Calculations on the (001) face of titanium vanadium carbide (Ti₂V₂C₃) (C2/m, monoclinic) (slab thickness = 9.9 Å) with PBEsol+DMFT yield a max. long-lived d moment (PM state) of 0.424 μ_B, a largest instantaneous d-shell moment m_inst of 1.822 μ_B and a quasiparticle mass renormalisation of 1.245.
Calculations on titanium chromium aluminum carbide (Ti₄CrAlC₂) (P6̄m2, hexagonal) with PBEsol+DMFT yield a max. long-lived d moment (PM state) of 2.862 μ_B and a largest instantaneous d-shell moment m_inst of 3.353 μ_B.
Calculations on La2RuIrP2O2 (P-4m2) with PBEsol+DMFT yield a max. long-lived d moment (PM state) of 0.047 μ_B and a largest instantaneous d-shell moment m_inst of 1.443 μ_B.
With PBEsol+DMFT, we obtain for a neutral Ag-on-Co antisite defect in intermetallic Mo₆CoAg (Pm3̄, cubic) (32 atoms/cell) a max. long-lived d moment (PM state) of 0.457 μ_B and a largest instantaneous d-shell moment m_inst of 1.774 μ_B.
Calculations on Ti substituting for Cu in delafossite LaCuO2 (R-3m) (1 in 8) with PBEsol+DMFT yield a max. long-lived d moment (PM state) of 1.036 μ_B and a largest instantaneous d-shell moment m_inst of 1.425 μ_B.
Calculations on the (100) face of strontium cobalt technetium oxide (Sr₂CoTcO₆) (I4/m, tetragonal) (slab thickness = 5.5 Å) with PBEsol+DMFT (remark: not the ground state) yield a max. long-lived d moment (PM state) of 2.782 μ_B and a largest instantaneous d-shell moment m_inst of 2.835 μ_B.
With PBEsol+DMFT, we obtain for intermetallic NiPt₅Al₂ (I4/mmm, tetragonal) a max. long-lived d moment (PM state) of 0.451 μ_B, a largest instantaneous d-shell moment m_inst of 1.042 μ_B and a quasiparticle mass renormalisation of 1.590.
With PBEsol+DMFT, we obtain for the (100) surface of TiNb2B2 (P4/mbm) (12.2 Å film) a max. long-lived d moment (PM state) of 0.335 μ_B, a largest instantaneous d-shell moment m_inst of 1.733 μ_B and a quasiparticle mass renormalisation of 1.173.